Simulation summary

Within r²SCAN ΔSCF on r²SCAN+rVV10 geometries, a surface Hf atom (bonded to 6 O, and to F of the adsorbate; 0.8 Å below the adsorbate-free surface's top heavy atom) beside intact adsorbed MoF6 on pristine monoclinic HfO2(-111) (surface coverage 0.76 nm⁻²) (remark: its lab check passed, but had no case like this; its calibration, in a metal, may not carry over; at best metastable, as a reacted form is lower; less sure for a transition metal in a compound) is found to have a BE(Hf 4f7/2) relative to E_vac of the surface prior to adsorption (single-line experimental calibration) of 21.52 eV.